DFT results

Zn3CaSeTe3 (space group R3m, No. 160), -0.8% biaxial strain in the (0001) plane / r2SCAN (remark: without LO-TO splitting) / highest-frequency Γ mode without LO–TO splitting: 237 cm^-1
AlCu2Pt (space group P4/mmm, No. 123) / PET-OMAD-S (machine-learned potential) / V/N: 12.8 Å^3/atom
SnTi2HfC4 (space group P3m1, No. 156) / PBEsol / direction-averaged hole mass mh (harmonic mean): 0.492 m₀ / arithmetic mean of the Voigt and Reuss shear moduli: 50.36 GPa / VRH-averaged elastic modulus E: 136.2 GPa / C11: 247.2 GPa / C12: 149.2 GPa
hawleyite (CdS) / PBEsol+D3(BJ)+SOC / computed bandgap: 0.92 eV; vs experiment: band gap 2.42 eV (sphalerite, 298 K)
Zn2ZrLaSb2 (space group P-3m1, No. 164) / PBEsol / basal-plane ρλ: 16.23 10⁻¹⁶ Ω m² / ρ × λ parallel to the c axis: 16.70 10⁻¹⁶ Ω m² / Poisson's ratio (Hill): 0.361 / longitudinal sound velocity vl (polycrystalline): 3.725 km s⁻¹ / S-wave velocity of the polycrystalline material: 1.736 km s⁻¹ / Debye temperature derived from elastic moduli: 206.4 K
Al2TeS (space group R3m, No. 160) / LDA / N(E) within ~0.2 eV of EF: 0.276 states/eV per atom / ⟨vF⟩: 6.809 10⁵ m/s
BaScSiF (space group P4/nmm), -0.75% biaxial strain in the (100) plane / MACE-MPA-0 (machine-learned potential) / V/N: 25.1 Å^3/atom
Ge3In2S6 (space group R3m, No. 160), on the lattice of Ge3Bi2S6 / rVV10 / N(E) within ~0.4 eV of EF: 0.217 states/eV per atom
Al3Ga2InAs6 (space group P3m1, No. 156) / optB88-vdW / enthalpy of formation: -0.44 eV per atom
BiSc4Sb3Te4 (space group I4mm, No. 107) / r2SCAN+SOC / V/N: 28.0 Å^3/atom
AgCrHf (space group P4/nmm, No. 129) / BLYP / V/N: 17.7 Å^3/atom
Si2S3O (space group C2, No. 5) / PET-OMAD-S (machine-learned potential) / ΔH_mix relative to SiS2 (I-42d) and SiO2 (I-42d): 60.18 meV/atom
KHBr2 (space group P63/mmc, No. 194) / PBEsol / conduction-band effective mass: 0.43 m₀
cubic AlAs, +1% biaxial strain in the (111) plane / MACE-MPA-0+D3(BJ) (machine-learned potential) / strain energy Es: 2.416 meV/atom / mean in-plane stress (negative in compression): 1.686 GPa
PbNa2I4 (space group Cmmm, No. 65), +2.4% biaxial strain in the (001) plane / r2SCAN / static relative permittivity: 10.4
SnCa6O8 (space group Fm-3m, No. 225), at 4.5 GPa / HSE06 / V/N: 13.9 Å^3/atom